Computed values

With SevenNet-l3i5 (machine-learned potential), we obtain for NiBa$_2$N$_2$ (No. 69) a highest zone-center phonon frequency of the computed cell of 552.4 cm^-1.

Calculations on CuLa$_3$GeSe$_7$ (No. 173) with HSE yield a highest zone-center phonon frequency of the computed cell of 306.1 cm^-1.

Calculations on HgTe (No. 216) with r²SCAN yield a highest zone-center phonon frequency of the computed cell of 100.4 cm^-1.

Calculations on Ga$_3$Al$_2$N$_3$O$_3$ (No. 25) with r²SCAN yield a highest zone-center phonon frequency of the computed cell of 883.4 cm^-1 and a ΔE$_{mix}$ vs. Pmm2 Al$_5$N$_3$O$_3$ and Pmm2 Ga$_5$N$_3$O$_3$ of 24.58 meV per atom.

Calculations on AgHfNbO5 (C2/c) with r²SCAN yield a highest zone-center phonon frequency of the computed cell of 912.3 cm^-1.

Calculations on Ni$_4$Co$_4$As$_3$P (No. 107) with MACE-MPA-0 (machine-learned potential) yield a highest zone-center phonon frequency of the computed cell of 413.1 cm^-1 and a ΔE$_{mix}$ vs. P4/nmm CoNiP and P4/nmm CoNiAs of 3.947 meV per atom.

Calculations on KRbLaBiSe4 (P2/m) with r2SCAN+D3(BJ)-ATM yield a highest zone-center phonon frequency of the computed cell of 170.1 cm^-1.

With r²SCAN, we obtain for TaLuO$_4$ (No. 88) a highest zone-center phonon frequency of the computed cell of 815.9 cm^-1.

Calculations on Sn$_3$Mg$_2$O$_8$ (No. 12) with r²SCAN yield a highest zone-center phonon frequency of the computed cell of 683.5 cm^-1.

With SevenNet-l3i5 (machine-learned potential), we obtain for GaCuSeTe (No. 24) a highest zone-center phonon frequency of the computed cell of 211.2 cm^-1.

With EAM (force field), we obtain for Al$_4$Pt$_3$Co (No. 146) a highest zone-center phonon frequency of the computed cell of 323.7 cm^-1 and a ΔE$_{mix}$ vs. P213 PtAl and P213 CoAl of -12.89 meV per atom.

Calculations on half-Heusler HfIrAs (F-43m) with GGA-PBEsol yield a highest zone-center phonon frequency of the computed cell of 215.1 cm^-1.

With HSE, we obtain for Cs$_2$I$_2$S$_5$O (No. 8) a highest zone-center phonon frequency of the computed cell of 768.7 cm^-1 and a ΔE$_{mix}$ vs. R3m CsIO$_3$ and R3m CsIS$_3$ of 29.68 meV per atom.

With r²SCAN, we obtain for Ca$_2$Li$_2$BrCl$_5$ (No. 1) a highest zone-center phonon frequency of the computed cell of 282.1 cm^-1 and a ΔE$_{mix}$ vs. R3c LiCaCl$_3$ and R3c LiCaBr$_3$ of 3.058 meV per atom.

With GGA-PBEsol, we obtain for ordered In0.5Al0.25Ga0.25Te (Cm) a highest zone-center phonon frequency of the computed cell of 327.9 cm^-1.

Calculations on rutile HfO2 (P42/mnm) with r²SCAN yield a highest zone-center phonon frequency of the computed cell of 801.1 cm^-1.

Calculations on Au$_2$Fr$_2$SeS (No. 38) with GGA-PBEsol yield a highest zone-center phonon frequency of the computed cell of 332.2 cm^-1 and a ΔE$_{mix}$ vs. Cmcm FrAuSe and Cmcm FrAuS of 1.472 meV per atom.

With GGA-PBEsol, we obtain for Ag$_2$O (No. 63) a highest zone-center phonon frequency of the computed cell of 490.4 cm^-1.

With r2SCAN+D3(BJ), we obtain for TiCsFrCl$_6$ (No. 216) a highest zone-center phonon frequency of the computed cell of 324.7 cm^-1 and a ΔE$_{mix}$ vs. Fm$\bar{3}$m Fr$_2$TiCl$_6$ and Fm$\bar{3}$m Cs$_2$TiCl$_6$ of 0.813 meV per atom.

Calculations on SrBiO3 (R3) with N12 yield a highest zone-center phonon frequency of the computed cell of 556.9 cm^-1.

Calculations on Co$_2$BaAs$_2$ (No. 69) with PET-OMat-S (machine-learned potential) yield a highest zone-center phonon frequency of the computed cell of 271.7 cm^-1.

Calculations on La$_2$O$_2$BrI (No. 99) with r2SCAN+D3(BJ) yield a highest zone-center phonon frequency of the computed cell of 527.6 cm^-1.

Calculations on SnZrBa$_2$O$_6$ (No. 225) with HSE yield a highest zone-center phonon frequency of the computed cell of 789.5 cm^-1.

Calculations on ordered Si$_{0.25}$Ge$_{0.75}$Cl$_2$ (No. 6) with HSE06+D3 yield a highest zone-center phonon frequency of the computed cell of 603.2 cm^-1 and a ΔE$_{mix}$ vs. Pnma SiCl$_2$ and Pnma GeCl$_2$ of 1.382 meV per atom.

With r²SCAN, we obtain for Sn$_3$Rh$_2$IrMn$_3$Ti$_3$ (No. 44) a highest zone-center phonon frequency of the computed cell of 281.1 cm^-1 and a ΔE$_{mix}$ vs. F$\bar{4}$3m TiMnRhSn and F$\bar{4}$3m TiMnIrSn of -0.404 meV per atom.

Calculations on GaAu$_2$MgCa (No. 22) with PET-OMat-S (machine-learned potential) yield a highest zone-center phonon frequency of the computed cell of 251.5 cm^-1.

With r²SCAN, we obtain for CsRb4I2Cl3 (Immm) a highest zone-center phonon frequency of the computed cell of 135.5 cm^-1 and a ΔE$_{mix}$ vs. Immm CsRb$_4$I$_5$ and Immm CsRb$_4$Cl$_5$ of 30.69 meV per atom.

Calculations on CrRu2Si (R-3m) with SevenNet-l3i5 (machine-learned potential) yield a highest zone-center phonon frequency of the computed cell of 229.1 cm^-1.

Calculations on Al$_2$CdS$_4$ (No. 87) with PET-OMat-S (machine-learned potential) yield a highest zone-center phonon frequency of the computed cell of 473.7 cm^-1.

With r2SCAN+D3(BJ)-ATM, we obtain for InLi$_2$RbBr$_4$Cl$_2$ (No. 2) a highest zone-center phonon frequency of the computed cell of 298.4 cm^-1 and a ΔE$_{mix}$ vs. R$\bar{3}$ RbLi$_2$InCl$_6$ and R$\bar{3}$ RbLi$_2$InBr$_6$ of -0.975 meV per atom.

Calculations on PbBrCl (No. 11) with rVV10 yield a highest zone-center phonon frequency of the computed cell of 178.5 cm^-1.

Calculations on CaKI$_2$Br (No. 1) with r²SCAN yield a highest zone-center phonon frequency of the computed cell of 199.7 cm^-1 and a ΔE$_{mix}$ vs. R$\bar{3}$ KCaBr$_3$ and R$\bar{3}$ KCaI$_3$ of 7.328 meV per atom.